HSE gives Sb on La's site in hexagonal La2O3 in P-3m1 (in its lowest form at each charge) (remark: not checked against measurements) a defect relaxation volume for q = 0 of -0.5 Å³, a slope of the defect formation energy versus biaxial strain in the (001) plane (tensile positive) for charge state 0 of 33 meV/% and a strain coefficient of the formation energy for uniaxial stress along [100], tension positive, charge state q = 0 of 6 meV/%.
HISS gives Be on a lattice site in cubic diamond (C) (M_tot = 2 μ_B at q = 0, M_tot = 1 μ_B at q = -1) (remark: the spin is unsure) a ΔQ (0/-1) of 0.52 amu^½ Å and a largest shift in atomic position between the relaxed 0 and -1 charge states of 0.11 Å.
r2SCAN on r2SCAN+rVV10 geometries gives intact adsorbed AlEt3 on O-covered Mo(110) (0.50 ML, threefold sites, 2×1) (adsorbed at a surface density of 0.89 × 10¹⁴ per cm²) (remark: at best metastable, as a reacted form is lower) a work function after adsorption of 4.60 eV.
r2SCAN+rVV10 predicts that a coherently strained Ir film on clean W-terminated WC(0001) (3-layer film) has a work function (WF) of 5.45 eV, a d_min(first layer–W_sub) of 2.69 Å, a Bader charge per atom in the first layer of -0.44 e, a top-layer spin magnetic moment per atom (Hirshfeld, absolute value) of 0.00 μB and a surface d-band center vs. EF, top layer of -1.98 eV.